[HSE06+D3] C18H8N4O2 (#12), at 2 GPa: distance from O to its farthest first-shell neighbor = 1.227 angstrom, relative volume change = -9.124 %